SrMgCu2 (space group P6_3/mmc), neutral vacant Sr site (VSr), 32-atom cell by rev-vdW-DF2 -> electronic density of states near the Fermi level (within about 0.4 eV) 0.467 states/eV per atom
Cu8LiZn5 (space group C2/m) by DFT (r2SCAN) -> electronic density of states near the Fermi level (within about 0.4 eV) 0.258 states/eV per atom, E_mix (ref. Cu4Zn3 and Cu4Li3, both Immm) -20.06 meV/atom
Mg6CuGa2 (space group P-62m), neutral vacant Ga site (VGa), 27-atom cell by mBEEF -> electronic density of states near the Fermi level (within about 0.4 eV) 0.356 states/eV per atom
WMo7 (space group P4/mmm) by DFT (LDA) -> electronic density of states near the Fermi level (within about 0.4 eV) 0.676 states/eV per atom
Co3AgAl4 (space group Im-3m) by r2SCAN-L -> electronic density of states near the Fermi level (within about 0.4 eV) 0.429 states/eV per atom, spin polarization near the Fermi level 18.02 %, largest single-site spin moment (m_max) 0.579 μ_B
Sr8RhAu2 (space group C2/m), substitutional Cu impurity at the Au site (CuAu), 1 in 6 by DFT (r2SCAN) -> electronic density of states near the Fermi level (within about 0.4 eV) 0.669 states/eV per atom
Nb14WRh (space group Cmmm) by hybrid DFT (HSE06) -> electronic density of states near the Fermi level (within about 0.4 eV) 0.896 states/eV per atom
B20 PtAl (space group P2_13), substitutional Si impurity at the Pt site (SiPt), 6.25% Si by DFT (PBEsol) -> electronic density of states near the Fermi level (within about 0.4 eV) 0.222 states/eV per atom
Sc6PTe3Se2 (space group C2/m), neutral vacant Te site (VTe) (site 1 of 2), 36-atom cell by DFT (PBEsol) -> electronic density of states near the Fermi level (within about 0.4 eV) 0.519 states/eV per atom
Au5Cu2InSn8 (space group P-1) by SG4 -> electronic density of states near the Fermi level (within about 0.4 eV) 0.385 states/eV per atom
V3Mo2Ru (space group P4/mmm), Mn substituting for Ru, 1 in 4 by DFT (PBEsol) -> electronic density of states near the Fermi level (within about 0.4 eV) 0.690 states/eV per atom
YCoC (space group P4_2/mmc) by DFT (PBEsol) -> electronic density of states near the Fermi level (within about 0.4 eV) 0.694 states/eV per atom, spin polarization near the Fermi level -21.09 %, largest single-site spin moment (m_max) 0.300 μ_B
NbTi5O12 (space group C2/m), neutral vacant O site (VO) (site 4 of 5), 36-atom cell by GFN1-xTB (tight binding) -> electronic density of states near the Fermi level (within about 0.4 eV) 0.647 states/eV per atom
NbW2Mo3 (space group Cmmm), neutral Mo-on-W antisite (MoW), 36-atom cell by DFT (PBEsol) -> electronic density of states near the Fermi level (within about 0.4 eV) 0.498 states/eV per atom
Ca3Pd2 (space group R-3) by DFT (r2SCAN) -> electronic density of states near the Fermi level (within about 0.4 eV) 0.410 states/eV per atom
MoReS3Te (space group Pm), substitutional P impurity at the S site (PS) (site 1 of 3), 8.33% P by rVV10 (remark: doubtful: the cells may differ in a second way, such as a distortion that only some of them made, so their differences needn't come from the stated change) -> electronic density of states near the Fermi level (within about 0.4 eV) 0.429 states/eV per atom
NbCo5 (space group F-43m), substitutional Mo impurity at the Nb site (MoNb), 1 in 4 by DFT (PBEsol) -> electronic density of states near the Fermi level (within about 0.4 eV) 1.427 states/eV per atom, spin polarization near the Fermi level -56.23 %, net μ_spin per cell 20.17 μ_B, largest single-site spin moment (m_max) 1.542 μ_B
Hf3Si2 (space group P4/mbm), substitutional Co impurity at the Si site (CoSi), 1 in 12 by r2SCAN+rVV10 -> electronic density of states near the Fermi level (within about 0.4 eV) 0.667 states/eV per atom
Mg3VRh4 (space group R-3m), substitutional Cu impurity at the Rh site (Cu_Rh) (next to 7 Mg, 6 Rh and 1 V), 1 in 16 by r2SCAN+rVV10 -> electronic density of states near the Fermi level (within about 0.4 eV) 0.420 states/eV per atom
Pd3In (space group Pm-3m), substitutional Rh impurity at the Pd site (RhPd), 1 in 24 by rev-vdW-DF2 -> electronic density of states near the Fermi level (within about 0.4 eV) 0.810 states/eV per atom
Fe4Al3Ge (space group P4/mmm) by DFT (PBEsol) -> electronic density of states near the Fermi level (within about 0.4 eV) 1.021 states/eV per atom, spin polarization near the Fermi level -41.56 %, largest single-site spin moment (m_max) 0.715 μ_B
Y3Zn (space group P4/mmm), substitutional Cd impurity at the Zn site (CdZn), 1 in 8 by DFT (r2SCAN) -> electronic density of states near the Fermi level (within about 0.4 eV) 1.223 states/eV per atom
YB4 (space group P4/mbm), substitutional Sc impurity at the Y site (ScY), 1 in 8 by hybrid DFT (HSE06) -> electronic density of states near the Fermi level (within about 0.4 eV) 0.096 states/eV per atom
VWRh4 (space group P2/m) by hybrid DFT (HSE06) -> electronic density of states near the Fermi level (within about 0.4 eV) 0.636 states/eV per atom
Hf2VS4Se2 (space group P-3m1), neutral vacant vanadium site (Va_V), 36-atom cell by HSE06+D3(BJ) -> electronic density of states near the Fermi level (within about 0.4 eV) 0.154 states/eV per atom, spin polarization near the Fermi level -5.35 %, net μ_spin per cell 0.974 μ_B, largest single-site spin moment (m_max) 1.363 μ_B
Ti2MoAlC2 (space group P6_3mc), neutral vacant Al site (VAl), 48-atom cell by DFT (PBEsol) -> electronic density of states near the Fermi level (within about 0.4 eV) 0.423 states/eV per atom
Ni5Al3 (space group Cmmm) by DFT (PBEsol) -> electronic density of states near the Fermi level (within about 0.4 eV) 0.457 states/eV per atom
Ag8Cu (space group P-3m1), neutral interstitial Cu (Cu_i), 36-atom cell by WC -> electronic density of states near the Fermi level (within about 0.4 eV) 0.274 states/eV per atom
Ta3MoS6Se2 (space group Imm2), substitutional Bi impurity at the Ta site (BiTa) (next to 4 S and 2 Se), 1 in 6 by HSE06+D3(BJ) (remark: doubtful: the cells may differ in a second way, such as a distortion that only some of them made, so their differences needn't come from the stated change) -> electronic density of states near the Fermi level (within about 0.4 eV) 0.317 states/eV per atom
InGa3 (space group P4mm), substitutional Cd impurity at the In site (CdIn), 1 in 8 by MS0 (remark: doubtful) -> electronic density of states near the Fermi level (within about 0.4 eV) 0.372 states/eV per atom
Zr3TaC2N2 (space group R-3m), neutral vacant C site (VC), 32-atom cell by DFT (r2SCAN) -> electronic density of states near the Fermi level (within about 0.4 eV) 0.292 states/eV per atom
WPd4 (space group R-3m), Pt substituting for Pd (next to 12 Pd), 1 in 28 by r2SCAN+SOC -> electronic density of states near the Fermi level (within about 0.4 eV) 1.031 states/eV per atom